DFT results

formula & space group & case & theory & remark & surface energy per unit area [J/m²] \\
\hline
(110)-oriented tetragonal CuCdAlTe3 surface & I-42d & - & r2SCAN & - & 0.34 \\
(101)-oriented tetragonal Mg4Cd11ZnTe16 surface & I-42m & - & r2SCAN & - & 0.30 \\
(010)-oriented orthorhombic RbSn3Te4 surface & Cmmm & - & r2SCAN+rVV10 & - & 0.18 \\
β′-MoO3 & P21/c & (012) surface & r2SCAN+U+rVV10 & - & 0.63 \\
(001)-oriented tetragonal Cu2MgGeTe4 surface & I-42m & alternate slab termination & r2SCAN+rVV10 & may be polar & 0.91 \\
PaTiTc2 & Fm-3m & (331) surface & r2SCAN & - & 1.78 \\
(30-31)-oriented hexagonal CaRh6As4 surface & P-6m2 & - & r2SCAN & - & 1.40 \\
(311)-oriented orthorhombic Mn3Pd7 surface & Cmmm & - & r2SCAN & - & 1.65 \\
(132)-oriented orthorhombic Mg2Rh3Si surface & Cmmm & - & r2SCAN & - & 1.83 \\
(11-20)-oriented trigonal Cs3P2I9 surface & P-3m1 & - & r2SCAN+rVV10 & - & 0.21 \\
(011)-oriented olivine-type CaYGaO4 surface & - & - & r2SCAN & - & 1.41 \\
(10-1)-oriented monoclinic Ba3Si4P6 surface & P2_1/m & - & r2SCAN & - & 0.59 \\
(10-14)-oriented rhombohedral HgZnS2 surface & R3m & - & r2SCAN & - & 0.38 \\
(103)-oriented tetragonal BaLaO surface & P4/nmm & - & r2SCAN & - & 0.46 \\
PrTi6Sb7O24 & P1 & (11-3) surface & r2SCAN & - & 0.89 \\
(0001)-oriented trigonal K2Ga4O7 surface & P-31m & - & r2SCAN+rVV10 & - & 1.20 \\
(102)-oriented orthorhombic Pb5Bi3 surface & Amm2 & - & r2SCAN+rVV10 & - & 0.46 \\
(110)-oriented monoclinic Zn2SnSiN4 surface & Pc & - & r2SCAN+rVV10 & may be polar & 2.00 \\
Sc5Ge4 & Pnma & (100) surface & PBEsol & - & 1.38 \\
(11-2)-oriented monoclinic Al2Te2Se surface & Cc & - & r2SCAN+rVV10 & may be polar & 0.57 \\
Sr2Zn2Al & Immm & (112) surface & r2SCAN & - & 0.72 \\
(110)-oriented tetragonal Hg3ZnS4 surface & I-42m & - & r2SCAN+rVV10 & - & 0.44 \\
(110)-oriented Ti2Ni-type Mg2Pd surface & - & - & r2SCAN & - & 1.09 \\
(0001)-oriented hexagonal Mo2Co3Si surface & P6_3/mmc & - & r2SCAN & - & 2.75 \\
(111)-oriented L12 DyAl3 surface & - & - & r2SCAN & - & 1.35 \\
(110)-oriented orthorhombic YVB4 surface & Pbam & - & r2SCAN+rVV10 & - & 3.04 \\
(201)-oriented tetragonal CoOs2B2 surface & P4/mbm & - & r2SCAN & - & 2.22 \\
Ag3Sb4Te8 & P2/m & (010) surface & r2SCAN+rVV10 & perhaps lowered by a distortion & 0.18 \\
(1-11)-oriented triclinic BaHf7AsO16 surface & P1 & - & r2SCAN & - & 1.12 \\
(101)-oriented triclinic Mg3AuAl4(HPO4)4(PO4)4·8H2O surface & P1 & - & r2SCAN & may be polar & 0.72 \\
(311)-oriented orthorhombic Zr2TiO6 surface & Pbcn & - & r2SCAN+rVV10 & - & 1.45 \\
(20-1)-oriented monoclinic CuGa3(NO2)4(NO3)16 surface & C2 & - & r2SCAN+rVV10 & - & 0.20 \\